monoclinic TlCu3O2 in P2 / hybrid DFT (HSE06) / computed Eg^dir 0.812 eV
tetragonal Rb2MgCl4 in I4/mmm / r²SCAN+D3(BJ)-ATM / cell volume per atom 28.4 Å³ per atom
tetragonal Sr2CaRuSe6 in I4/m / DFT (r2SCAN) / ΔHf -1.28 eV/atom
TlPbGaF6 in P3 / DFT (LDA) (remark: doubtful: it relaxed to a cell whose proportions differ from the given one's by over 8%) / cell volume per atom 13.9 Å³ per atom
monoclinic PbCdSn2Se4 in C2/m, +3% (010) biaxial strain, out-of-plane dimension fixed / DFT (PBEsol) / computed Eg^dir 0.499 eV
rhombohedral BeCd5Te6 in R3 / DFT (r2SCAN) / ΔHf -0.53 eV/atom
trigonal Mg2Pd3Ga in P-3m1 / optB88-vdW / computed band gap 0.00 eV
monoclinic ordered Hf0.5Zr0.5V5 in C2/m, (001) biaxial strain, ε = -0.8% / hybrid DFT (HSE06) / cell volume per atom 14.6 Å³ per atom
Be2Cd3Te5 in I-4m2 / TASK / CBM effective mass 0.19 m_0
tetragonal Ca2AgInSe4 in I-42m / DFT (PBEsol) (remark: doubtful) / lattice thermal conductivity at 300 K, averaged over x, y and z 0.646 W m-1 K-1 / κL (⊥ c, 300 K) 0.757 W m-1 K-1 / c-axis phonon thermal conductivity κph at T = 300 K 0.424 W m-1 K-1 / orientation-averaged phonon thermal conductivity at 300 K for isotopically pure material 0.647 W m-1 K-1
monoclinic AuInSn in P2/m / hybrid DFT (HSE06) / ΔHf -0.05 eV/atom
orthorhombic Pd3Zn2Al in Cmmm / PET-OMat-S (machine-learned potential) / lowest zone-centre optic mode frequency (negative when imaginary) 16.57 cm^-1
hexagonal RuNiP in P-62m / PBEsol+DMFT / largest screened d-shell local moment in the paramagnetic phase 0.178 μ_B / largest unscreened (instantaneous) d-shell local moment 1.507 μ_B / quasiparticle mass enhancement factor m*/mb 1.231
Cd2SiS4 in I-42m / DFT (r2SCAN) / static k value 8.6
CdZn4S2Te3 in R3m / rMS-RPBEl / cell volume per atom 26.6 Å³ per atom
orthorhombic calcium fluoride / HSE06+BSE / binding energy E_bind of the lowest momentum-direct exciton 1.546 eV / photon energy of the first optically allowed exciton resonance 8.474 eV / n(589 nm) with excitonic effects 1.602 [measured: CaF2 (Fm-3m): exciton binding energy = 1 eV (single crystal, from exciton peak to conduction band bottom, spectra accuracy about 0.6 eV, X-ray emission/quantum yield spectra), refractive index = 1.43 (typical value)]